Simulation summary

compound, space group, system, functional, remark, density of states within about 0.4 eV of the Fermi level [states/eV per atom], spin polarisation near the Fermi level [%], net spin moment of the cell [μB], largest spin moment on one atom [μB]
Mg7V, Fm-3m, "Na substituting for Mg (next to 12 Mg), 14.3% Na", DFT (PBE), not the ground state, 0.608, -2.43, 2.791, 2.538
Mn2P (dimanganese phosphide), P-62m, "B_P (site 1 of 2), 16.7% B", r2SCAN meta-GGA, -, 0.512, -55.60, 33.11, 3.156